Simulation summary

| Crystal | Symmetry | System | Theory | Result |
|---|---|---|---|---|
| half-Heusler TiCoSb | F-43m | neutral Ti vacancy, 24-atom cell | r2SCAN | mean outward shift of the defect site's first shell of neighbours 0.004 Å; largest shift of a host atom 0.024 Å |
| (1 0 0)-oriented t-ZrO2 surface | - | 7.2 Å film | PBEsol | ionization energy 6.08 eV |